Simulation summary

formula & case & functional & remark & result \\
\hline
Si3≡Si• dangling bond near the SiO2/Si(001) interface & 0.7 Å into the Si from interface 2, total charge 0, reaction: Si-H → bare Si + H on a nearby anion & HSE06 + transition-state theory with a kT/h prefactor & one path at one site in one model; this method missed its lab check & log10 of the ZPE-corrected forward rate constant in s⁻¹ at 125 °C -17.1; log10 of the ZPE-corrected forward rate constant in s⁻¹ at 400 °C -4.6 \\
regular Al-O bond near the interface between a-Al2O3 and the bixbyite-structure In2O3(001) beneath it & 0.4 Å into the amorphous Al2O3 from interface 1, total charge 0, reaction: Al-O + H2 → Al-H + H-O & RPBE + transition-state theory with a kT/h prefactor & one path at one site in one model; the bonds that change differ from those named; not checked against measurements & log10 of the ZPE-corrected forward rate constant in s⁻¹ at 125 °C -0.8; log10 of the ZPE-corrected forward rate constant in s⁻¹ at 400 °C 5.1 \\
an O vacancy near the interface of HfO2/SiO2 on Si(001) & 0.3 Å into the Si from interface 1, the upper (001) face of Si against SiO2, total charge 0, reaction: Si-Si + HF → Si-F + H-Si & HSE06 + transition-state theory with a kT/h prefactor & one path at one site in one model; more than one step, with one saddle converged; not checked against measurements & log10 of the ZPE-corrected forward rate constant in s⁻¹ at 125 °C -2.0; log10 of the ZPE-corrected forward rate constant in s⁻¹ at 400 °C 4.3; log10(k_rev/s⁻¹) with zero-point energy correction at 125 °C -8.1; log10(k_rev/s⁻¹) with zero-point energy correction at 400 °C 0.7 \\
near-interfacial V_O in an amorphous HfO2/InGaZn4O7 bilayer, both layers amorphous & 1.0 Å into the amorphous HfO2 from interface 1, total charge +2, reaction: H in the O vacancy + H on a nearby anion → the vacancy + H2 & HISS + transition-state theory with a kT/h prefactor & one path at one site in one model; an end point may not be fully relaxed; not checked against measurements & log10 of the ZPE-corrected forward rate constant in s⁻¹ at 125 °C 7.7; log10 of the ZPE-corrected forward rate constant in s⁻¹ at 400 °C 10.0 \\
O vacancy near the interface of SiO2 on both polar faces of 4H-SiC & 0.4 Å into the amorphous SiO2 from interface 2, the C face, (000-1), of 4H-SiC against SiO2, total charge 0, reaction: Si-C + H2O → Si-OH + H-C & r²SCAN + transition-state theory with a kT/h prefactor & one path at one site in one model; not checked against measurements & log10 of the ZPE-corrected forward rate constant in s⁻¹ at 125 °C 10.1; log10 of the ZPE-corrected forward rate constant in s⁻¹ at 400 °C 11.5; log10(k_rev/s⁻¹) with zero-point energy correction at 125 °C -27.0; log10(k_rev/s⁻¹) with zero-point energy correction at 400 °C -10.5 \\
an O vacancy near the interface of Al2O3 on cation-terminated In0.5Ga0.5As(001) & 0.1 Å into the In0.5Ga0.5As from interface 1, the upper cation-terminated (001) face of In0.5Ga0.5As against Al2O3, total charge 0, reaction: the O vacancy + H2 → 2 H on its cations & r²SCAN+rVV10 + transition-state theory with a kT/h prefactor & one path at one site in one model; an end point may not be fully relaxed; not checked against measurements & log10 of the ZPE-corrected forward rate constant in s⁻¹ at 125 °C -11.8; log10 of the ZPE-corrected forward rate constant in s⁻¹ at 400 °C -1.5 \\
Si dangling bond back-bonded to three O atoms near the interface of SiO2 on Si0.75Ge0.25(001) strained to Si & 3.6 Å into the amorphous SiO2 from interface 2, total charge 0, reaction: Si-H + HCl → Si-Cl + H2 & r²SCAN + transition-state theory with a kT/h prefactor & one path at one site in one model; not checked against measurements & log10 of the ZPE-corrected forward rate constant in s⁻¹ at 125 °C -6.0; log10 of the ZPE-corrected forward rate constant in s⁻¹ at 400 °C 2.0; log10(k_rev/s⁻¹) with zero-point energy correction at 125 °C -13.1; log10(k_rev/s⁻¹) with zero-point energy correction at 400 °C -2.3 \\
Si dangling bond with two Ge back bonds and one O back bond near the interface between a HfO2/SiO2 stack and Si0.75Ge0.25(001) strained to the Si lattice constant & 0.4 Å into the Si0.75Ge0.25 from interface 4, the lower (001) face of Si0.75Ge0.25 against SiO2, total charge 0, reaction: Si• + HCl → Si-Cl + H & LC-ωPBE + transition-state theory with a kT/h prefactor & one path at one site in one model; the released atom ends up bonded, not free; not checked against measurements & log10 of the ZPE-corrected forward rate constant in s⁻¹ at 125 °C -0.5; log10 of the ZPE-corrected forward rate constant in s⁻¹ at 400 °C 5.2 \\